Calculated properties

Task: estimate the PBE0-D3(BJ) on r2SCAN+rVV10 geometries result for the reaction B-N + NH3 → B-NH2 + H-N of one molecule with one B-N bond in amorphous sp²-BN (for one 1.48 Å B–N bond chosen for its low-energy transition state, attacked B coordinated by 3 N, leaving N by 3 B, B–N–B angles 102° and 143° to that bond) (remark: the glass is a bond-switching model).
Answer: computed zone-centre energy gap of the cell prior to the molecule's arrival 4.21 eV, computed Γ-point band gap of the supercell in the pre-reaction complex 4.12 eV and computed HOMO–LUMO gap of the product cell at Γ 4.32 eV

Q: What does rev-vdW-DF2 give for the elementary step CHNH2* + * → NH2* + CH* on Cu(111)?
A: The transition-state C–N bond length for the bond being broken is 2.10 Å, the absolute value of the transition-state imaginary frequency, frozen slab is 344 cm-1, the total net Bader charge of the adsorbed species in the TS geometry is -0.68 e and the ZPE correction to Ea,fwd is -0.09 eV.

Task: estimate the transition-state theory on HSE06-D3(BJ)//r2SCAN+rVV10 result for aniline adsorbed on AlN(0001) with 3/4 ML NH2 and 1/4 ML NH3 on the top-layer Al atoms (supercell area 1.00 nm², p_gas = 10 Pa) (remark: not checked against measurements; the polar slab has an unscreened field).
Answer: lg θeq for molecular adsorption at 250 °C, with no reactions considered -7.1

Task: estimate the r2SCAN result for an O atom (bonded to 3 Ga; 3.39 Å from the defect) at an O vacancy holding one H (charge -1; as H on metal; the missing O was bonded to 4 Ga; nearest metals Ga at 1.2 Å, Ga at 1.5 Å, Ga at 3.2 Å, Ga at 3.4 Å and Ga at 3.4 Å) in Ga2O3 with an amorphous structure (remark: not checked against measurements; a learned potential made the glass; metals trap two of the electrons, and in HSE06 such forms are almost never as stable as charge +1; without the cell's charged background, about 0.2 eV higher per unit of positive charge; with the core hole its sign may differ).
Answer: O 1s XPS binding energy shift (initial-state approximation) referenced to the mean of all O sites in the defect-free film 0.26 eV and O 1s binding energy shift in the initial-state approximation, relative to the same atom without the defect -0.04 eV

Q: What does r2SCAN on r2SCAN+rVV10 geometries give for a Cl atom (in Cl3OW; bonded to W) of reacted WOCl4 (split into Cl3OW (on Ni and Si) and Cl (on Si)) on NiSi(010) (clean surface, Pnma indexing, b = shortest axis) (areal coverage of 0.89 per square nanometer) (remark: the thin slab distorts; the surface is metastable, as it has a lower form; other products may be lower)?
A: The initial-state Bader charge of Cl (no core hole) is -0.48 e, the Bader atomic charge q(Cl) in the core-hole final state, hole charge counted is 0.03 e and the number of electrons gained by the adsorbate on core-hole formation from Bader analysis, which overestimates the charge transfer is 0.83.

Q: What does HSE06 ΔSCF on r2SCAN geometries give for a Zn atom (with a share of the trapped electrons; neighbours O at 1.96, 2.05 and 2.05 Å; nearest metal In at 2.70 Å; 3.64 Å from the defect) at interstitial H (charge -1; as a hydroxyl; nearest metals Zn at 2.5 Å, In at 2.9 Å, Ga at 3.3 Å, Ga at 3.4 Å and Zn at 3.6 Å) in amorphous InGaZnO4 of low density (4.75 g/cm³) (remark: not checked against measurements; a learned potential made the glass; it may ionize in a larger cell; metals trap two of the electrons, and in HSE06 such forms are almost never as stable as charge +1; without the cell's charged background, about 0.2 eV higher per unit of positive charge)?
A: The zinc 2p core-level binding energy minus its mean value in the film without defects is -0.33 eV.

Q: What does r2SCAN give for an In atom (bonded to 5 O; 3.60 Å from the defect) at an O vacancy (charge +2; the missing O was bonded to 2 In and 1 Zn; nearest metals Zn at 2.1 Å, In at 2.4 Å, In at 2.4 Å, Zn at 3.0 Å and In at 3.3 Å) in a-In–Ga–Zn–O with cation ratio In:Ga:Zn = 5:1:6 (remark: not checked against measurements; a learned potential made the glass; includes a lasting rearrangement of the glass; without the cell's charged background, about 0.2 eV higher per unit of positive charge; with the core hole its sign may differ)?
A: The In 1s XPS binding energy shift (initial-state approximation) referenced to the mean of all In sites in the defect-free film is 0.14 eV and the In 1s binding energy shift in the initial-state approximation, relative to the same atom without the defect is 0.15 eV.

Task: estimate the HSE06 result for a-InGaZnO (In:Ga:Zn = 4:1:1) with one O atom replaced by N (O site, first coordination shell in the undefected structure: 3 In at 2.07, 2.10, 2.23 Å) (remark: a learned potential made the glass; not checked against measurements, and a related check on crystals missed; one site in one model).
Answer: reaction energy ΔE for V_O (charge 0) + ½N2 → filled site (charge -1) with EF at the conduction band minimum (negative if favourable) 1.38 eV and reaction energy ΔE for V_O (charge +2) + ½N2 → filled site (charge -1) with EF at the conduction band minimum (negative if favourable) 1.91 eV

Q: What does r2SCAN+rVV10 give for ZrO2:Be (Pca2₁, 3.12% cation-site substitution, 1.56% of O sites vacant for charge balance) (film orientation (111), +2% biaxial strain, Zr31BeO63 simulation cell, one quasi-random structure)?
A: The theoretical density is 5.759 g/cm³ and the effective IR-active phonon frequency is 277 cm-1.

Q: What does PBEsol ΔSCF on r2SCAN+rVV10 geometries give for a Cl atom (bonded to 3 Mo of the surface) of the adsorbed product of the step SiCl4 → SiCl3* + Cl* on clean Mo(110) (areal coverage of 0.89 per square nanometer) (remark: not checked against measurements; the product may have lower forms)?
A: The ΔEB(Cl 2p3/2) relative to Si-bonded Cl in SiCl4 gas with the surface's pre-adsorption work function added is -2.51 eV.

Task: estimate the scalar-relativistic ωB97M-V result for an isolated pair of neutral Li and Cs atoms (lowest electronic state found, head-on collision, by centre-of-mass energy) (remark: not checked against measurements).
Answer: minimum internuclear distance at a collision energy of 1 eV 2.261 Å, minimum internuclear distance at a collision energy of 3 eV 1.883 Å, minimum internuclear distance at a collision energy of 10 eV 1.486 Å, minimum internuclear distance at a collision energy of 30 eV 1.147 Å, minimum internuclear distance at a collision energy of 100 eV 0.802 Å and minimum internuclear distance at a collision energy of 300 eV 0.558 Å

Task: estimate the r2SCAN ΔSCF result for an Al atom (bonded to 7 Ti at 2.64 to 2.84 Å, 1 Al at 2.83 Å and 1 Hf at 3.12 Å; bonded to the added Al; in the electrode's outer plane) at Al on Ti's site (in the electrode's outer plane) in a stack of Ti3AlC(001)–amorphous HfO2–Ti3AlC(001) junction (remark: atoms' shifts narrowly missed their lab check; one small model of the interface; the stack's own moments are left out; the frozen core made Al's shifts 12% off in test molecules).
Answer: Al 2p core-level shift relative to the mean binding energy inside the defect-free electrode -0.46 eV

Task: estimate the ωB97M-V//ωB97X-D3(BJ) result for the gas-phase dissociation FeCpEt(CO)⁺ → FeCp(CO)⁺ + C2H5 (remark: not checked against measurements; a ground state's spin is unsure).
Answer: fragmentation energy at 0 K 1.96 eV

Task: estimate the optB88-vdW//rev-vdW-DF2 result for Al(CH3CH(CH2)CH3)2(ad) + TiI4(ad) → Al(CH3CH(CH2)CH3)2I(ad) + TiI3(ad) on γ-TiAl(110) (Al-terminated) (remark: the same calculation in rev-vdW-DF2 missed its lab check; an adsorbed state has a lower form, perhaps behind a barrier; the program warned about an electronic state; close to its periodic image, so may depend on the cell's size; a lower minimum lies just before the saddle; no saddle was found on the path; the top lies below the separated reactants or products).
Answer: top of the proposed energy profile, referenced to the individually adsorbed reactants -1.34 eV

Q: What does PBE0-D3(BJ)//ωB97X-D3(BJ) give for the gas-phase reaction CH3CH2OH + Si(CH3)(OSiH3)3 → CH4 + Si(OSiH3)3(OCH2CH3) (second reactant: a molecular model of a methyl; surface modeled: a low-k organosilicate) (remark: not checked against measurements)?
A: The enthalpy change of the reaction at 298 K is -105.6 kJ mol⁻¹.

Task: estimate the ωB97M-V/SMD//B3LYP-D4 with no outer waters result for the aqueous [MoO2(C2HO4)2(H2O)2] complex (distorted octahedral, singlet, ligand bound by 2 carboxyl O, protonated at carboxyl O ×2; ligand, in any protonation state: oxalate).
Answer: energy of the highest occupied molecular orbital -10.875 eV, lowest unoccupied MO energy (orbital may be spatially diffuse) -0.866 eV, implicit-solvent free energy of solvation -165.8 kJ mol⁻¹ and μ 14.71 D